{"compound": "Au2Si3Y2", "space_group": "#11", "system": "neutral silicon vacancy (3-fold site), 28-atom simulation cell, with respect to the elemental phases", "method": "r²SCAN+SOC", "remark": "doubtful: it includes the strain energy of another functional's geometry", "E_f [eV]": 1.18}
{"compound": "enargite-type Cu3PSe4", "system": "cadmium at the copper position (site 1 of 2), substituted fraction x = 1/12", "method": "r²SCAN+rVV10", "ΔE_sub [eV]": 0.18}
{"compound": "hexagonal SnTi3", "system": "silver at the tin position, 16.7% Ag substitution", "method": "HSE06 hybrid DFT", "remark": "doubtful: the average over energy may be far from the value at the Fermi level itself, and can even change the other way", "electronic density of states near the Fermi level (within about 0.4 eV) [states/eV per atom]": 0.654}
{"compound": "BaGd2O5Pd", "space_group": "#127", "method": "vdW-DF2", "max. atomic spin moment ms [μB]": 6.740}